InGaZnO4 with an amorphous structure, Zn atom (bonded to 4 O; to 5 O without the defect; 2.13 Å from the defect) at an O vacancy holding one H (charge -1; as H on metal; the missing O was bonded to 1 Ga and 2 Zn; nearest metals Ga at 1.7 Å, Zn at 1.9 Å, Zn at 2.1 Å, Ga at 3.2 Å and Ga at 3.6 Å) by HSE06 on r²SCAN geometries (remark: such values missed their lab check; a learned potential made the glass; it may ionize in a larger cell; metals trap two of the electrons, and in HSE06 such forms are almost never as stable as charge +1) → ⁶⁷Zn NMR quadrupolar coupling parameter C_Q 14.7 MHz